Computed values

monoclinic ZrO2 (P21/c) containing V substituents at 12.5% of cation sites, with charge neutrality kept by cation vacancies at 3.12% of cation sites, 0 GPa, Zr27V4O64 quasirandom supercell, single configuration; r2SCAN+rVV10; ⟨Z*⟩ of V 5.14 e; ⟨Z*⟩ of Zr 5.40 e; ⟨Z*⟩ of O -2.60 e